DFT results

Compound	Space group	System	Theory	Remark	Result
gas-phase dissociative electron attachment e⁻ + HMe-amd → Me-amd⁻ + H	-	parent molecule: N,N'-dimethylacetamidine	ωB97M-V//ωB97X-D3(BJ)	not checked against measurements	thermochemical threshold energy at 0 K 2.35 eV
the gas-phase dissociation GeMe3(O2CH)⁺ → GeMe2(O2CH) + CH3⁺	-	-	ωB97M-V//ωB97X-D3(BJ)	not checked against measurements	dissociation energy at 0 K 4.10 eV
Mn on the W site at the coincidence interface between tetragonal WSi2(110) and Ti-terminated TiN(111)	-	one solute atom per 0.71 nm², matched at 4:9 surface cells, rotated by 0.2°, TiN strained by 1.2% and 0.4%	PBEsol	not checked against measurements; an idealized interface, with no sites tried inside the TiN	segregation energy from a substitutional site in bulk WSi2 (negative if bound) (most stable site) -0.73 eV
amorphous SiO2 with 4.1 OH/nm²	-	reaction O-H* + Ru(tmm)(CO)3 → O-Ru(CO)3(tmm·H)* (Ru(tmm)(CO)3 = tricarbonyl(trimethylenemethane)ruthenium) at a full inhibitor layer of 1,2,4-triazole (bound by triazole + OH* → C2H2N3* + H2O; 3.4 per nm²), 1.45 nm² cell, gas at 10 Pa	transition-state theory on ωB97M-V//r²SCAN+rVV10	not checked against measurements; an unconfirmed saddle; one patch of a glass that a learned potential made; the slab has a lower form; with estimated vibrations	log10 of the rate constant of the reaction from the adsorbed state in s⁻¹ (250 °C) -7.9
Pt	Fm-3m	decohesion at a (111) layer of silicon atoms substituting for platinum, 3.72 Si per nm² or 1 per 4 primitive cells of the plane, neutral cell, cut between atomic planes 2.27 Å apart	r²SCAN	not checked against measurements; a lower, probably false magnetic state was set aside	change in the rigid work of separation per Si atom (from the pure crystal's) 0.25 eV; peak traction (in rigid separation) 28.4 GPa; relative change in the peak traction (from the pure crystal's) 4.0 %
conversion of adsorbed Mo(CH2CHCH2)4 and adsorbed oxygen into adsorbed Mo(CH2CHCH2)3 and adsorbed CH2CH(CH2)O on Mo(110)	-	-	rev-vdW-DF2	this method puts whole depositions too far uphill	reaction energy (each species adsorbed separately) -2.45 eV
TiN(111), with a full layer of O in the places of the next N, after adsorbing 9.7 F per nm²	-	reaction HF(g) → F(surface) + 1/2 H2(g), 0.93 nm² cell	r²SCAN+rVV10	not checked against measurements; a rebuilt layer, which a real surface needn't reach	mean reaction energy (from zero up to this coverage) -0.96 eV
Cl-covered Si(001)-(2×1) whose reaction site has one Ge atom directly underneath	-	reaction SiH4(g) + Cl* → H* + SiH3Cl(g) (exchange with a surface group; the two bonds swap partners) at a surface Si atom, 2.36 nm² cell	rev-vdW-DF2//r²SCAN+rVV10	not checked against measurements; includes a rearrangement after desorption	desorption energy of the gaseous product -0.10 eV
parkerite-type Pd3Bi2Se2	-	r2SCAN structure, axes c < b < a	r²SCAN + SOC + Boltzmann transport with a constant mean free path	the same calculation in r2SCAN missed its lab check; the mean Hall coefficient's sign depends on the scattering that is assumed	ordinary weak-field Hall coefficient at 295 K (negative if electron-like) (averaged over directions) -2.77 ×10⁻¹⁰ m³/C
the gas-phase dissociative electron attachment e⁻ + GeMe3(dmae) → GeMe2(dmae) + CH3⁻	-	dmae: 2-dimethylaminoethoxo	B2GP-PLYP-D3(BJ)//ωB97X-D3(BJ)	not checked against measurements	thermochemical threshold energy at 0 K 3.32 eV
hydroxylated (-111) surface of monoclinic ZrO2, with 4.5 bridging OH groups per nm²	-	tricarbonyl(trimethylenemethane)ruthenium adsorbed on a full inhibitor layer of bis(dimethylamino)dimethylsilane (bound by SiMe2(NMe2)2 + H* → SiC4H12N* + C2H7N; 2.3 per nm²), less one molecule per cell,, 1.33 nm² cell	r²SCAN+rVV10	-	shortest distance from the molecule's O to the surface's Zr 2.64 Å; height of the precursor's Ru above the undisturbed layer's top heavy atom 0.1 Å; net Bader charge of the adsorbed molecule -0.01 e
gas-phase reaction BeMe2 → BeMe + Me	-	-	ωB97M-V//PBE0-D3(BJ)	not checked against measurements	bond dissociation enthalpy at 298 K 406.0 kJ/mol; Gibbs energy of reaction at 298 K and 1 bar 364 kJ/mol; Gibbs energy of reaction at 500 K and 1 bar 334 kJ/mol; Gibbs energy of reaction at 700 K and 1 bar 304 kJ/mol